First-principles data

Compound  Space group  System  Theory  c-axis resistivity–mean free path product [10⁻¹⁶ Ω m²]
CoAgB  P4/nmm  keeping the MgCoB lattice  DFT (r2SCAN)  10.87
CaBa  P3̄m1  -  DFT-PBEsol  23.88
CaPdRhP2  I-4m2  -  DFT (r2SCAN)  10.44
CaZnSi2  R-3m  -  DFT-PBEsol  30.18
Pd₂HfLa  P4/mmm  -  DFT-PBEsol  13.05
niobium subnitride  P4₂/mnm  -  DFT-PBEsol  8.707
AlAg₂Cu₂  I4/mmm  -  DFT (r2SCAN)  12.80
PtCaGe  P6₃/mmc  -  DFT-PBEsol  12.30
InPdAu₂  I4̄m2  -  DFT (r2SCAN)  8.152
Ag₃Cu₂La  P6/mmm  keeping the LaPt₂Ag₃ lattice  DFT (r2SCAN)  8.552
PtPd₂Sc₃  P4/mmm  -  DFT-PBEsol  8.211
Zr4PtGa  I422  -  DFT (r2SCAN)  11.27
GaNiLa₂C  P4/mmm  -  DFT (r2SCAN)  10.90
Ir₃YB₂  P6/mmm  -  DFT-PBEsol  8.001
Zr3Ni2Ga  P4/mmm  -  DFT (r2SCAN)  20.98
Al₃Ni₂W  P4/mmm  -  DFT (r2SCAN)  14.49